LDA run on monoclinic ordered BiSb3Se0.5S5.5 [Pm, no. 6] (remark: doubtful: the gap is so narrow that the bands may be inverted) finished: hole mass (harmonic mean over directions) = 0.349 m_e
GLLB-SC run on ordered Hf0.75Zr0.25Se0.25S1.75, 2D sheet finished: hole mass (harmonic mean over directions) = 0.297 m_e
PBE run on orthorhombic ordered Cd0.6Zn0.2Hg0.2Se0.2Te0.8 [C222, no. 21] (remark: doubtful: it relaxed to a cell whose proportions differ from the given one's by over 8%) finished: hole mass (harmonic mean over directions) = 0.072 m_e, energy of mixing from Cd3Hg2SeTe4 and Cd3Zn2SeTe4 in the I-4m2 structure = 0.319 meV/atom
PBE+D3(BJ) run on trigonal Hf2Sn3S5Se5 [P3m1, no. 156] finished: hole mass (harmonic mean over directions) = 0.334 m_e
LDA run on triclinic Si2GeN4 [P1, no. 1] finished: hole mass (harmonic mean over directions) = 1.458 m_e, energy of mixing from Ge3N4 and Si3N4 in the P31c structure = 3.519 meV/atom
PBEsol run on monoclinic ScYSi2O7 [C2, no. 5] finished: hole mass (harmonic mean over directions) = 2.348 m_e
PBE run on NaYZnN2 [I4mm] (remark: doubtful) finished: hole mass (harmonic mean over directions) = 0.851 m_e
PBEsol run on orthorhombic ordered Hf0.25Ti0.75O2 [Amm2, no. 38] finished: hole mass (harmonic mean over directions) = 1.493 m_e, highest zone-centre vibration of the computed cell = 774.5 cm⁻¹
PBE+D3(BJ) run on monoclinic indium(II) selenide, 2D sheet, 2 layers thick finished: hole mass (harmonic mean over directions) = 4.747 m_e
PBEsol run on orthorhombic lanthanum orthoantimonate (LaSbO4) [Cmc21, no. 36] (remark: doubtful) finished: hole mass (harmonic mean over directions) = 2.508 m_e
GLLB-SC run on tetragonal germanous oxide (GeO) [P4/nmm, no. 129], 2D sheet, 3 layers thick finished: hole mass (harmonic mean over directions) = 2.430 m_e
PBEsol run on monoclinic ordered K4Zn0.5Hg0.5PAs [Pm, no. 6] (remark: doubtful) finished: hole mass (harmonic mean over directions) = 2.078 m_e
PBE run on orthorhombic ordered Ga0.6Al0.4P0.8As0.2 [Imm2, no. 44] finished: hole mass (harmonic mean over directions) = 0.335 m_e, shear modulus (Hill average) = 47.54 GPa, Young's modulus (Hill average) = 118.0 GPa, Poisson's ratio (Hill average) = 0.241, Vickers hardness (empirical estimate) = 7.179 GPa
vdW-DF-cx run on monoclinic Li3Al2GaO6 [C2/m, no. 12] finished: hole mass (harmonic mean over directions) = 1.408 m_e, energy of mixing from LiAlO2 and LiGaO2 in the R-3m structure = 7.065 meV/atom
MS2 run on TiSiC2 [R3m] finished: hole mass (harmonic mean over directions) = 1.447 m_e
r2SCAN run on CsRbPdBr3Cl3 [C2] (remark: doubtful) finished: hole mass (harmonic mean over directions) = 1.177 m_e
LAK run on WMoO6 [Pmc21] finished: hole mass (harmonic mean over directions) = 1.725 m_e
PBEsol run on tetragonal ordered In0.6Al0.4P [I-4m2, no. 119] finished: hole mass (harmonic mean over directions) = 0.232 m_e, shear modulus (Hill average) = 36.67 GPa, Young's modulus (Hill average) = 94.61 GPa, elastic constant C11 = 132.5 GPa, elastic constant C12 = 35.06 GPa
PBE run on orthorhombic Sc2InGaAl2N6 [Amm2, no. 38] finished: hole mass (harmonic mean over directions) = 0.609 m_e
LDA run on 2H-SnS2 [P-3m1], sheet, 4 layers finished: hole mass (harmonic mean over directions) = 1.839 m_e
RPBE run on monoclinic La2YAlO6 [P21, no. 4] finished: hole mass (harmonic mean over directions) = 1.855 m_e
PBE run on monoclinic ordered W0.5Mo0.5O2 [Cm, no. 8] finished: hole mass (harmonic mean over directions) = 0.494 m_e
LDA run on tetragonal MgSn3O4 [I4mm, no. 107], 2D sheet, 2 layers thick finished: hole mass (harmonic mean over directions) = 1.413 m_e
PBE+D3(BJ) run on rhombohedral InSbSe3 [R3m, no. 160] finished: hole mass (harmonic mean over directions) = 0.376 m_e